First-principles data

## hydroxylated m-HfO2(-111) with terminal and bridging OH coverages of 2.3 and 2.3 nm⁻², C atom (bonded to 2 H and 2 C) of intact adsorbed Si(nPr)(OMe)3, adsorbed at a surface density of 0.76 × 10¹⁴ per cm²
HSE06 ΔSCF on r2SCAN+rVV10 geometries results
remark: not checked against measurements
core-level C 1s binding-energy shift (relative to C bonded to 2 H and 2 C in gaseous Si(nPr)(OMe)3): -1.23 eV

## MoO2I2(ads) → MoO2I(ads) + I(ads) on Si-terminated Mo3Si(110)
harmonic transition-state theory on rev-vdW-DF2 results
remark: this method missed its lab check on barriers; it probably has a faster way to split
log10(kf/s⁻¹) at 200 °C: 7.2
log10(kf/s⁻¹) at 300 °C: 8.2
log10(kf/s⁻¹) at 400 °C: 9.0
base-10 logarithm of the per-site reverse rate constant in s⁻¹ at 300 °C and unit coverages: 8.5
log10 of the reactive sticking coefficient at 300 °C: 0.0

## reaction Mo(cyclo[CCHCHCHCHCH])* → Mo* + cyclo[CCHCHCHCHCH]* on Mo(321) precovered with 7.2 C per nm², surface cell area 1.11 nm²
rev-vdW-DF2 results
remark: the barrier may be far too high, as the path may not begin at the reactant's lowest pose; the surface itself rearranges
length of the breaking Mo-C bond in the transition state: 2.52 Å
modulus of the imaginary harmonic frequency of the transition structure on a rigid slab: 37 cm-1
net adsorbate charge at the transition state from Bader analysis: 0.18 e
ΔE_ZPE‡ for the forward reaction: 0.06 eV

## single Sc atom on free-standing graphene with an O-doped divacancy (4 rim C atoms replaced by O), at the site of strongest binding
r2SCAN+rVV10 results
remark: the spin state depends on the k-mesh
μ_Sc (Hirshfeld): 0.00 μB
N↑ − N↓: 0 μB